compound	case	functional	remark	result
pristine TiN(100)	reaction [C5H4N]* + Mo(cht)(CO)3 → [C5H4N]Mo(cht)(CO)2* + CO (Mo(cht)(CO)3 = tricarbonyl(cycloheptatriene)molybdenum) at a full inhibitor layer of pyridine (bound by pyridine → C5H4N* + ½ H2; 4.5 per nm²), less one molecule per cell,, surface cell area 1.78 nm²	r2SCAN+rVV10	a spectator ligand has slipped on or left its metal	Bader charge of the reacting N atom at the transition state -1.24 e; Bader charge of the reacting Mo atom at the transition state 1.35 e; Bader charge of the reacting C atom at the transition state 1.15 e
aminated (001) surface of monoclinic HfO2 with bridging NH2 and OH densities of 3.8 and 3.8 nm⁻², respectively	reaction N-H* + HfCl4 → N-HfCl3* + HCl at a full inhibitor layer of butanethiol (bound by BuSH + NH2* → C4H9S* + NH3; 3.8 per nm²), less one molecule per cell,, surface cell area 1.06 nm²	r2SCAN+rVV10	an unconfirmed saddle; the slab has a lower form	Bader charge of the reacting N atom at the transition state -1.55 e; Bader charge of the reacting H atom at the transition state 0.31 e; Bader charge of the reacting Hf atom at the transition state 2.48 e; Bader charge of the reacting Cl atom at the transition state -0.36 e